crystal; system; functional; remark; kB T² d ln k/dT for the reaction from the adsorbed state at 250 °C [eV]; log10 of the rate constant from the adsorbed state in s⁻¹ at 250 °C; log10 of the reverse rate constant in s⁻¹ at 250 °C; log10 of the reaction probability per surface collision at 250 °C
Si-H-terminated α-cristobalite SiO2(101) (4.9 groups/nm²); reaction Si-H* + HfCl4 → Si-Cl* + HfHCl3, surface cell area 1.63 nm², p = 10 Pa; transition-state theory on ωB97M-V//r2SCAN+rVV10; r2SCAN+rVV10 missed its lab check on sticking probabilities; 1.01; 1.9; 9.8; -11.0